Simulation summary

We ran LDA on r²SCAN+rVV10 geometries on a short-circuited Pt(111)/Hf0.5Zr0.5O2(111)/Pt(111) capacitor with the film in the ferroelectric Pca2_1 phase (6 cation planes thick, ordered alloy, fcc Pt strained to fit the film, abrupt single-domain model, polarization counted from cubic fluorite, polarized from bottom to top, with one O vacancy just above cation plane 4 from the bottom (by its place in the cubic fluorite), on a site that is threefold in the bulk, one per 45 Å², neutral cell) (remark: not checked against measurements; an electrode reconstructed; includes a local reversal of the film's polarization; the defect may be spread over several sites; includes a change in the film far from the defect; includes a slide or shear of the stack; includes the electrode's rearranging) and found that its defect formation energy of the vacancy (chemical potential from O2 at 0 K, no correction applied) is 3.70 eV. When a shorted parallel-plate capacitor made of (0001)-oriented WZ Al0.67Sc0.33N and (111)-oriented, titanium-terminated TiN electrodes (8 cation planes thick, ordered alloy with zigzag chains of the rarer cation, rock-salt TiN strained to fit the film, abrupt single-domain model, polarized from bottom to top, with one N vacancy in the layer of cation plane 2 from the bottom, one per 55 Å², neutral cell) is calculated with PBEsol with a finer k-mesh on r²SCAN+rVV10 geometries (remark: not checked against measurements; the electrode is strained by up to 5.6%), the defect formation energy of the vacancy (chemical potential from N2 at 0 K, no correction applied) is 4.48 eV. When a wurtzite AlN(0001) slab between two IrAl(110) contacts held at equal potential (8 cation planes thick, CsCl-type IrAl strained to fit the film, abrupt single-domain model, polarized from bottom to top, with one N vacancy in the outermost layer at the bottom interface, one per 83 Å², neutral cell) is calculated with RPBE on r²SCAN+rVV10 geometries (remark: not checked against measurements; the electrode is strained by up to 5.8%; an electrode reconstructed), the defect formation energy of the vacancy (chemical potential from N2 at 0 K, no correction applied) is 1.74 eV. We ran PBEsol with a finer k-mesh on r²SCAN+rVV10 geometries on a zero-bias MIM junction of FE HfO2(111) (Pca2_1) with Ru(0001) on both sides (6 cation planes thick, hcp Ru strained to fit the film, abrupt single-domain model, polarization counted from cubic fluorite, polarized from bottom to top, with one O vacancy just under cation plane 2 from the bottom (by its place in the cubic fluorite), on a site that is fourfold in the bulk, one per 45 Å², neutral cell) (remark: not checked against measurements; includes a local reversal of the film's polarization) and found that its defect formation energy of the vacancy (chemical potential from O2 at 0 K, no correction applied) is 5.99 eV.